Computed values

Crystal & Space group & System & Theory & Remark & Result \\
\hline
wurtzite AlN with Mg on 16.7% of the cation sites and Zr on 16.7% of the cation sites & - & (0001) film at +2% biaxial strain, one quasi-random Al32Mg8Zr8N48 cell, lowest unconstrained path found for polarization reversal in 48 formula units & HSE06 on r²SCAN+rVV10 geometries & not checked against measurements & transition-state energy for polarization switching, relative to the initial polar state 50.9 meV per formula unit \\
gallium vacancy near the interface of an Al₂O₃ layer on the Ga-terminated GaAs(001) surface & - & interface 1 (Al₂O₃ on the upper cation-terminated (001) face of GaAs), 6.1 Å into GaAs, bonded to 4 As & HSE06 hybrid DFT & one site in one model; the defect moves or rebonds away from this site; not converged with the cell's size; this method missed its lab check & Fermi level position above the GaAs VBM where the stable charge state changes between +1 and -2 0.50 eV; E_CBM(GaAs) − ε(+1/-2) 0.74 eV; ε(+1/-2) − E_VBM, a-Al₂O₃ 3.24 eV; Ec − E(+1/-2), amorphous Al₂O₃ 2.20 eV \\
4H-carborundum & - & Mg_Si–Oᵢ pair, 4H polytype, charge -1, spin 1/2, on the quasi-cubic site of Si, about Cs symmetry, nucleus: Si with 4 C at 1.85 to 1.89 Å, 4.46 Å from the atom with the most spin, mean of 2 alike & r²SCAN on HSE06 geometries & the isotropic part lacks core polarization & isotropic part of the ²⁹Si hyperfine tensor -12.6 MHz; axial component b of the ²⁹Si hyperfine tensor (A∥ = a + 2b) -1.59 MHz \\
AlAs & F-43m & recoiling As atom, bonded to 4 Al, 144-atom cell at 0 K, kicked along [0.32 -0.48 1], 26° from pointing at a bonded neighbour, on a line that passes 1.1 Å from the Al atom 2.2 Å ahead & r²SCAN molecular dynamics & not checked against measurements & total formation energy of the relaxed defects left by a recoil of 18.8 eV 5.43 eV; total formation energy of the relaxed defects left by a recoil of 20.6 eV 5.43 eV \\